bare 4H-SiC(11-20), C atom (bonded to 3 H and Si; one of 3 alike) of intact adsorbed SiMe3(NMe2), coverage 0.93 per nm² by r2SCAN ΔSCF on r2SCAN+rVV10 geometries (remark: not checked against measurements; at best metastable, as a reacted form is lower) => binding-energy offset of the C 1s XPS peak from that of C bonded to 3 H and one Si in gas-phase N-(trimethylsilyl)dimethylamine 0.28 eV, C 1s core-level shift in the initial-state approximation, referenced to C bonded to 3 H and Si in gaseous Me3SiNMe2 1.58 eV, C 1s binding energy shift due to final-state screening (reference: carbon attached to 3 H and one Si in an isolated SiMe3(NMe2) molecule) -1.30 eV
(0001) face of beta-Si3N4 bearing 6.0 NH2 and 6.0 NH species per square nanometre, C atom (in a molecule with no bond to the surface; bonded to 2 H, N and C; C-N 1.46 Å, C-C 1.53 Å; one of 5 alike) of intact adsorbed Ta(NtBu)(NEt2)3, areal coverage of 0.67 per square nanometer by HSE06 ΔSCF on r2SCAN+rVV10 geometries (remark: not checked against measurements) => core-level C 1s binding-energy shift (relative to C bonded to 2 H, N and C in gaseous Ta(NtBu)(NEt2)3, a mean over 6 such atoms) -0.57 eV
amorphous Ta2O5 with 4.7 OH per nm², C atom (in C4H10Al; bonded to 3 H and C; C-C 1.53 Å) of the adsorbed product of the step O-H* + AlEt3 → O-AlEt2* + C2H6, coverage 0.79 per nm² by HSE06 ΔSCF on r2SCAN+rVV10 geometries (remark: not checked against measurements; one small patch, and a learned potential made the glass; the surface is metastable, as it has a lower form; the product may have lower forms) => carbon 1s core-electron binding energy shift (ΔCEBE) relative to the C site bonded to 3 H and one C in gaseous Al(C2H5)3 -1.13 eV
amorphous SiO2 bearing 4.1 OH groups per square nanometer, C atom (in C6H16N2Zr; bonded to 3 H and N; one of 2 alike) of the adsorbed product of the step O-H* + O-Zr(NEtMe)3* → (O)2Zr(NEtMe)2* + HNEtMe (earlier: Zr(NEtMe)4 binds at O-H and loses NEtMe as HNEtMe), areal coverage of 0.69 per square nanometer by PBEsol ΔSCF on r2SCAN+rVV10 geometries (remark: not checked against measurements; one small patch, and a learned potential made the glass; the surface is metastable, as it has a lower form; the product may have lower forms) => ΔEB(C 1s) referenced to the mean of 4 C atoms bonded to 3 H and N in gas-phase TEMAZ 0.00 eV